LDA gives Re substituting for Ta in C40 TaSi2 in P6422 (1 in 18) (remark: doubtful: it includes the strain energy of another functional's geometry) a substitution energy E_sub of 0.8 eV.

MACE-MPA-0 (machine-learned potential) gives monoclinic MgCd5Te6 in Cm a V/N of 36 Å³/atom.

BEEF-vdW predicts that a neutral Ge vacancy in Zr4GaGeC2 in P-6m2 (32-atom cell, from the pure elements) (remark: doubtful: it includes the strain energy of another functional's geometry) has a ΔEf of 2.4 eV.

PET-MAD-S 1.6 (machine-learned potential) predicts that tetragonal CaMg2CdTe2Se2 in I4/mmm has a Voigt–Reuss–Hill shear modulus of 31.26 GPa, a Young's modulus (Voigt–Reuss–Hill average) of 78.25 GPa, a stiffness matrix element C11 of 99.16 GPa, a stiffness matrix element C12 of 26.61 GPa, a stiffness matrix element C13 of 30.05 GPa and a stiffness matrix element C33 of 100.7 GPa.

r²SCAN gives a neutral Ge vacancy (site 2 of 2) in Rb3KZn2Ge2 in Pm (32-atom cell, from the pure elements) a ΔEf of 2.2 eV.

r²SCAN predicts that Sr substituting for Nb in fergusonite YNbO4 in C2/c (1 in 4) has a substitution energy E_sub of 8.2 eV.

HSE gives the La(i)[0] defect in hexagonal BaLaTe2 in P6_3/mmc (32-atom simulation cell, with respect to the elemental phases) (remark: doubtful: it includes the strain energy of another functional's geometry) a ΔEf of 3.2 eV.

r2SCAN+rVV10 gives the (010) surface plane of monoclinic In4NP2As in Cm (6.0 Å thick layer) an ionization potential (IP) of 5.3 eV.

r²SCAN gives a (11-20) film of Ni2Ga2Al (about 8 Å thick (on the ordered crystal's own axes)) an electronic DOS in a window of about ±0.2 eV centered on the Fermi energy of 0.397 states/eV per atom.

r²SCAN gives the V(Cu)[0] defect in tetragonal Mn4CuAl5 in P4/mmm (40 atoms per supercell) a mean outward displacement of first-shell atoms from the defect site of -0.052 Å and a maximum host-atom displacement Δr_max of 0.090 Å.

r²SCAN gives the (10-10) surface plane of trigonal Ti5V7 in P-3m1 (8.6 Å thick layer) a surface formation energy of 2.0 J/m2.

HSE predicts that a film with its surfaces parallel to the (100) planes of MgLa2Ga2 (thickness: approx. 8 Å, indexing: ordered cell, substitution: Si for outermost Ga) has a calculated bandgap energy of 0.0 eV.

HSE predicts that Zn4SiGeO8 in I-4 has a mass per unit volume of 4.901 g/cm^3, a mean NN distance of 1.772 Å, a unit-cell parameter a of 7.101 Å, a unit-cell edge length c of 6.588 Å, a mean separation ⟨d⟩ between silicon and its 4 closest neighbors of 1.642 Å and a mean separation ⟨d⟩ between germanium and its 4 closest neighbors of 1.750 Å.

BEEF-vdW gives tetragonal Zr2TaGe2 in P4/mbm an E_form of -0.7 eV atom⁻¹.

optPBE-vdW gives the (11-20) surface of LaAg2Zn in R-3m (4.6 Å film) an electronic DOS in a window of about ±0.2 eV centered on the Fermi energy of 1.010 states/eV per atom.

GGA-PBEsol gives the (11-20) surface plane of rhombohedral Co3Cu in R-3m (4.9 Å thick layer) a vacuum work function of 4.5 eV.

r²SCAN predicts that the Br(Te) defect (site 2 of 2) in orthorhombic CaIn2Te4 in Cccm (1 out of 16) has a substitution energy E_sub of -0.3 eV.

PET-OMat-S+D3(BJ) (machine-learned potential) predicts that trigonal NaLi2LaP2 in P-3m1 has a frequency of the lowest Γ-point optical mode (negative values denote imaginary frequencies) of 120.3 cm^-1.

r2SCAN+D3(BJ) predicts that trigonal ZrTaS2Te2 in P3m1 has a unit-cell parameter a of 3.662 Å and a unit-cell edge length c of 12.77 Å.

HSE predicts that a neutral Au-on-Ni antisite in Ni2AuGa in P4/mmm (32-atom cell, from the pure elements) (remark: doubtful: it includes the strain energy of another functional's geometry) has a ΔEf of 0.4 eV.

optPBE-vdW predicts that T′-La2CuO4 in I4/mmm has an electronic DOS in a window of about ±0.4 eV centered on the Fermi energy of 0.233 states/eV per atom.

PET-OMat-S (machine-learned potential) predicts that a vanadium atom occupying a Ti lattice site in cubic Ti3Cu in Pm-3m (1 out of 24) has a substitution energy E_sub of 0.2 eV.

r²SCAN gives CsNaHgS2 in Cmme a unit-cell parameter a of 6.612 Å, a lattice parameter b of 14.83 Å and a unit-cell edge length c of 6.270 Å.

r²SCAN gives Cd substituting for Zn in ZnSnPAs in I212121 (1 in 8) a unit-cell parameter a of 5.775 Å, a lattice parameter b of 5.804 Å, a unit-cell edge length c of 11.59 Å, a mean dopant-site bond length (CN = 4) of 2.572 Å and an atomic volume change ΔΩ/Ω0 of 1.513 %.

HSE gives the I(Te) defect (site 2 of 3) in trigonal PtPd2Te6 in P-3m1 (1 out of 24) an electronic DOS in a window of about ±0.4 eV centered on the Fermi energy of 0.376 states/eV per atom.

r2SCAN+rVV10 gives monoclinic TaW3S5Te3 in Pm an electronic DOS in a window of about ±0.4 eV centered on the Fermi energy of 0.371 states/eV per atom.

PBEsol+DMFT gives the Tl(Al) defect in orthorhombic RuAl2 in Fddd (dopant: Tl, 25%) a largest screened d-shell local moment in the paramagnetic phase of 0.029 μB and a maximum short-time (τ = 0) d-shell moment of 1.436 μB.

r²SCAN predicts that the (100) surface plane of monoclinic Nb3Rh7 in C2/m (6.9 Å thick layer) has a mean NN distance of 2.573 Å, a distance between the top and bottom atomic planes of the slab of 5.171 Å and a closest atom–atom distance of 2.535 Å.

GGA-PBEsol predicts that the Pt(Ni) defect (next to 4 Co, 4 Ir and 4 Ni) in tetragonal MoIrCo3Ni3 in P-4m2 (1 out of 12) has a substitution energy E_sub of 0.0 eV.

BEEF-vdW gives Au substituting for Ag in MgY2Ag in Fm-3m (1 in 8) (remark: doubtful: it includes the strain energy of another functional's geometry) a substitution energy E_sub of -1.0 eV.

MS-B86bl predicts that the (101) surface plane of tetragonal HfCuGe2 in P4/nmm (10.4 Å thick layer) has an electronic DOS in a window of about ±0.2 eV centered on the Fermi energy of 0.499 states/eV per atom.

rVV10 gives tetragonal MnFeS2 in P-4m2 (remark: doubtful) a total magnetic moment per atom of 0.2 Bohr magnetons per atom.